First-principles data

Q: What does r2SCAN on HSE06 geometries give for Sr incorporated on the Al sublattice in w-AlN (charge +2, spin 3/2, about Cs symmetry, nucleus: Al with 4 N at 1.84 to 1.91 Å, 1.91 Å from the atom with the most spin, mean of 4 alike) (remark: the ground state is unsure; the sign means little, as η is near 1)?
A: The e²qQ/h of ²⁷Al is -6.10 MHz.

Task: estimate the PBEsol on HSE06 geometries result for Ga on Al's site next to Mg on Al's site in alpha-Al2O3 (space group R-3c) (charge 0, spin 1/2, about C1 symmetry, nucleus: Al with 6 O at 1.83 to 2.01 Å, 1.84 Å from the atom with the most spin).
Answer: e²qQ/h of ²⁷Al 3.42 MHz and integrated spin magnetization in the atom's Voronoi volume -0.004 electrons